{"compound": "PtNi3(010) surface", "space_group": "C2/m", "system": "3.9 Å thick", "method": "PBEsol+SOC", "density of states within about 0.2 eV of the Fermi level [states/eV per atom]": 1.801, "largest spin moment on one atom [μB]": 0.840, "largest orbital moment on one atom, in size [μB]": 0.202}
{"compound": "SrB2C2", "space_group": "I4/mcm", "method": "r2SCAN", "hole mass (harmonic mean over directions) [m_e]": 0.517, "shear modulus (Hill average) [GPa]": 98.39, "Young's modulus (Hill average) [GPa]": 237.4, "elastic constant C11 [GPa]": 380.6, "elastic constant C12 [GPa]": 192.9, "elastic constant C13 [GPa]": 23.40}
{"compound": "Chevrel-phase Mo3S4", "system": "vanadium atom occupying a Mo lattice site, on 1 of 12 sublattice sites", "method": "r2SCAN", "lattice constant a [Å]": 9.260, "lattice constant c [Å]": 10.90, "mean distance from the doped site to its 10 nearest neighbours [Å]": 2.646, "change in volume per atom [%]": -0.079}
{"compound": "Au4As4SeS3", "space_group": "P1", "method": "HSE06+D3", "remark": "doubtful: the cell and its end members may not have kept one structure", "energy of mixing from AuAsS and AuAsSe in the Pca21 structure [meV/atom]": 1.090}
{"compound": "K2SrBe2F8", "space_group": "R-3m", "system": "Mg substituting for Be, 1 in 8", "method": "HSE06", "calculated widest gap near the Fermi level [eV]": 9.149, "calculated gap between filled and empty levels [eV]": 9.149}
{"compound": "ScHfNi", "system": "(001) film, about 8 Å thick (on the ordered crystal's own axes), with Lu for the outermost Sc", "method": "TASK", "work function [eV]": 2.47}
{"compound": "AuGaSe2", "space_group": "Cc", "system": "neutral missing Ga atom (VGa), simulation box of 32 atoms", "method": "PBEsol", "remark": "doubtful: the moment doesn't fit the electron count, so bands are partly filled on this k-mesh", "calculated widest gap near the Fermi level [eV]": 0.472, "calculated gap between filled and empty levels [eV]": 0.000}
{"compound": "CoFe", "space_group": "P-3m1", "system": "Au atom occupying a Co lattice site (AuCo) (site 2 of 3), on 1 of 18 sublattice sites", "method": "r²SCAN+rVV10", "density of states within about 0.4 eV of the Fermi level [states/eV per atom]": 0.451, "spin polarisation near the Fermi level [%]": -47.00, "net spin moment of the cell [μB]": 83.36, "largest spin moment on one atom [μB]": 3.064}
{"compound": "Cd3ZnSe3Te", "space_group": "Pm", "system": "neutral missing Se atom (VSe) (site 1 of 3), simulation box of 32 atoms", "method": "HSE06", "mean outward shift of the defect site's first shell of neighbours [Å]": -0.279, "largest shift of a host atom [Å]": 0.705}
{"compound": "Fe3RhCo2", "space_group": "P4/mmm", "method": "HSE06", "net moment [μB per atom]": 2.44}
{"compound": "NbPd3Au5", "space_group": "Imm2", "method": "PBEsol", "volume [Å³ per atom]": 16.1}
{"compound": "ScIn3GaN5", "space_group": "R3m", "system": "neutral missing In atom (VIn) (site 2 of 3), simulation box of 30 atoms", "method": "DD-r²SCANH", "calculated widest gap near the Fermi level [eV]": 1.083, "calculated gap between filled and empty levels [eV]": 1.083, "net spin moment of the cell [μB]": 3, "largest spin moment on one atom [μB]": 0.804}
{"compound": "MoCrAs2P2", "space_group": "Cm", "method": "r²SCAN+rVV10", "density of states within about 0.4 eV of the Fermi level [states/eV per atom]": 0.343, "energy of mixing from MoCrAs4 and MoCrP4 in the Cm structure [meV/atom]": 15.60}
{"compound": "HfWRuC", "space_group": "P-6m2", "system": "neutral missing Ru atom (VRu) (next to 6 Hf and 6 Ru), 32-atom cell, chemical potentials of the pure elements", "method": "MACE-MPA-0 (machine-learned potential)", "defect formation energy [eV]": 1.47}
{"compound": "SnI2O6F2", "space_group": "P21", "system": "neutral missing I atom (VI) (site 2 of 2), 44-atom cell, chemical potentials of the pure elements", "method": "vdW-DF-cx", "remark": "doubtful: it includes the strain energy of another functional's geometry", "defect formation energy [eV]": 2.72}
{"compound": "KZrF5(001) surface", "space_group": "Immm", "system": "4.6 Å thick", "method": "PBEsol", "calculated band gap [eV]": 5.79}